First-principles data

first transition state in the aqueous cleavage of the B-O bond of B(OH)F-OSi(OH)3 (a cluster model of borosilicate glass) by HO2⁻ (keeping its O-O bond), 3 further explicit waters, etchant at 1 mol/L, associative path; at this point: B-O forms and H transfer
functional: ωB97M-V/SMD//B3LYP-D4
Wiberg bond index (WBI) for the B-O bond to the departing group: 0.93
partial charge on the central B from IAO population analysis: 0.97 e
partial charge on the leaving oxygen from intrinsic atomic orbital analysis: -0.90 e
WBI of the forming B–O bond: 0.29